{"formula": "3C-SiC", "case": "lithium replacing carbon (LiC), charge +1, 2 unpaired electrons, Li relaxed off the site, like an interstitial beside a vacancy, no free-carrier scattering, 1e20 defects/cm³", "xc": "r2SCAN + T-matrix and Boltzmann transport", "remark": "this method missed its lab check on dopants that give free carriers; the defect's scattering is probably a little low; leaves out scattering by the defect's spin or reorientation; may not be converged in the phonon mesh; rough, as a distortion around the defect is nearly unstable", "lattice thermal conductivity at 300 K (free paths limited by boundaries to 20 nm) [W/(m K)]": 26.2, "lattice thermal conductivity at 300 K (free paths limited by boundaries to 100 nm) [W/(m K)]": 48.9, "lattice thermal conductivity at 300 K (free paths limited by boundaries to 1000 nm) [W/(m K)]": 64.9}